{"formula": "amorphous In-Zn oxide (In:Zn = 1:3)", "case": "In atom (bonded to 6 O; 3.56 Å from the defect) at an O vacancy (charge +2; the missing O was bonded to 2 In and 2 Zn; nearest metals In at 2.4 Å, In at 2.5 Å, Zn at 2.5 Å, Zn at 2.9 Å and Zn at 2.9 Å)", "xc": "LAK on r2SCAN geometries", "remark": "such values missed their lab check, which had only other elements; a learned potential made the glass", "¹¹⁵In quadrupolar coupling constant C_Q [MHz]": -286}